Calculated properties

A surface Ru atom (bonded to 9 Ru, and to C of the adsorbate; level with the adsorbate-free surface's top heavy atom; one of 3 alike) beside reacted tricarbonyl(1,3-cyclohexadiene)ruthenium (split into C8H8O2Ru (on Ru) and CO (on Ru)) on Ru(0001) (clean surface) (coverage 0.99 per nm²) was studied in r²SCAN ΔSCF on r²SCAN+rVV10 geometries (remark: its lab check passed, but had no case like this; other products may be lower), where its binding energy E$_{b}$ of the ruthenium 3d5/2 level with respect to the Fermi energy after calibration to one experimental line equals 279.61 eV, its Ru 3d5/2 core-level shift with respect to the substrate line equals -0.38 eV, its initial-state component of the Ru 3d5/2 binding energy shift with respect to the substrate line equals -0.34 eV and its relaxation contribution to the Ru 3d5/2 chemical shift with respect to the substrate peak equals -0.04 eV.
A surface Ru atom (bonded to 6 Al and 4 Ru, and to N of the adsorbate; 0.2 Å above the adsorbate-free surface's top heavy atom; one of 2 alike) beside intact adsorbed SiMe2(NMe2)2 on pristine RuAl(110) (coverage 1.00 per nm²) was studied in r²SCAN ΔSCF on r²SCAN+rVV10 geometries (remark: its lab check passed, but had no case like this; its calibration, in a metal, may not carry over), where its binding energy E$_{b}$ of the ruthenium 3d5/2 level with respect to the Fermi energy after calibration to one experimental line equals 278.83 eV.